First-principles data

We ran PBE+D3(BJ) on a freestanding sheet of rhombohedral CdHfCl6 in R3 (2 layers) (remark: doubtful: the reference from which the result counts may be unsound) and found that its electron affinity is 4.29 eV.